When Al2C3N6 (C2/m) is calculated with r²SCAN+rVV10, the net spin moment is 0.00 Bohr magnetons per atom.
When Ba2O6VW (Fm-3m) is calculated with r²SCAN+U, the net spin moment is 0.00 Bohr magnetons per atom.
When Al8Cr (P-31m) is calculated with r2SCAN meta-GGA, the net spin moment is 0.00 Bohr magnetons per atom.
We ran r2SCAN meta-GGA on BeMgO2 (P-4m2) and found that its net spin moment is 0.00 Bohr magnetons per atom.
When yttrium nitride (Cmcm) is calculated with DFT (PBE), the net spin moment is 0.00 Bohr magnetons per atom.
We ran r²SCAN+rVV10 on Au2LiRbTe2 (Cmme) and found that its net spin moment is 0.00 Bohr magnetons per atom.
We ran r2SCAN meta-GGA on FeHf3Sn3Zr2 (P63/mcm) and found that its net spin moment is 0.13 Bohr magnetons per atom.
When Au2O4SrTh (P2/m) is calculated with HSE06 hybrid DFT, the net spin moment is 0.00 Bohr magnetons per atom.